First-principles data

formula & symmetry & functional & avg. distance from Ni to its 8 NNs [Å] \\
\hline
AuNi3Sn4 & P2/m & GGA-PBEsol & 2.605 \\
Ni3Sb4 & C2/m & GGA-PBEsol & 2.665 \\